Calculated properties

compound & symmetry & system & theory & ground-state partial charge on sodium from Bader analysis [e] \\
\hline
α-stannous oxide & P4/nmm & vacancy–sodium complex (V_O–Na_Sn), charge +1, atom: Na with 3 O at 2.27 to 2.31 Å, part of the defect & r²SCAN & 0.87 \\